Computed values

We ran r²SCAN on RbIF₆ (space group R3̄, #148) (remark: without LO-TO splitting) and found that its highest Γ-point phonon frequency is 567 cm^-1.
When ordered MgSe₀.₅Te₀.₅ (space group R3m, #160) is calculated with PET-OMat-S (machine-learned potential), the minimum optical phonon frequency ω_min at the Γ point (imaginary modes negative) is 43.21 cm^-1.